DFT results

Q: What does MACE-MPA-0 (machine-learned potential) give for the neutral lanthanum self-interstitial (La_i) in LaB6 (Pm-3m, cubic) (supercell of 28 atoms, under boron-rich conditions)?
A: The ΔEf is 13.0 eV.

Q: What does r2SCAN+D3(BJ)-ATM give for a neutral missing arsenic atom (v_As) (site 1 of 4) in Ga2NAs (Cm, monoclinic) (32-atom cell, chemical potentials of the pure elements) (remark: doubtful: it includes the strain energy of another functional's geometry)?
A: The ΔEf is 2.4 eV.

Q: What does r2SCAN+rVV10 give for a neutral missing molybdenum atom (v_Mo) (site 3 of 3) in Mo3WS4Te4 (Pm, monoclinic) (24-atom cell, chemical potentials of the pure elements) (remark: doubtful: it includes the strain energy of another functional's geometry)?
A: The ΔEf is 4.5 eV.

Task: estimate the DFT (PBEsol) result for a neutral Lu interstitial in LuScFe4O8 (C2/m) (28-atom cell, from the pure elements) (remark: not the ground state; doubtful).
Answer: ΔEf -3.5 eV

Task: estimate the MACE-MPA-0 (machine-learned potential) result for a neutral In vacancy (site 2 of 5) in In5P2AsSb2 (P1) (30-atom cell, from the pure elements).
Answer: ΔEf 2.1 eV

Task: estimate the MACE-MPA-0 (machine-learned potential) result for a neutral Ni vacancy in NiSi2 (Fm-3m) (24-atom cell, Si-rich).
Answer: ΔEf 1.3 eV

Q: What does DFT-LDA give for a neutral single vacancy (v_Sn) in alpha-Sn (Fd-3m, cubic) (32-atom cell, chemical potentials of the pure elements) (remark: doubtful: it includes the strain energy of another functional's geometry)?
A: The ΔEf is 2.3 eV.
Experiment gives Sn (β, I41/amd) a vacancy formation energy of 0.51 eV.

Task: estimate the DFT (PBE) result for a neutral silicon antisite on the platinum site (Si_Pt) in Pt2Si3 (P63/mmc, hexagonal) (supercell of 30 atoms, under platinum-rich conditions).
Answer: ΔEf 2.9 eV

Q: What does DFT (r2SCAN) give for a neutral zinc antisite on the silver site (Zn_Ag) in Ag3Zn (P63/mmc, hexagonal) (supercell of 24 atoms, under silver-rich conditions)?
A: The ΔEf is 0.0 eV.

Task: estimate the revPBE result for a neutral arsenic antisite on the phosphorus site (As_P) in Al4SbPAs2 (Pm, monoclinic) (32-atom cell, chemical potentials of the pure elements) (remark: doubtful: it includes the strain energy of another functional's geometry).
Answer: ΔEf 0.2 eV

Q: What does DFT (PBEsol) give for a neutral missing sulfur atom (v_S) (site 6 of 8) in Zn5Mg3S8 (Pm, monoclinic) (32-atom cell, chemical potentials of the pure elements)?
A: The ΔEf is 3.9 eV.

Q: What does SCAN give for a neutral missing gallium atom (v_Ga) in Ga2InSb3 (Cm, monoclinic) (30-atom cell, chemical potentials of the pure elements) (remark: doubtful: it includes the strain energy of another functional's geometry)?
A: The ΔEf is 2.5 eV.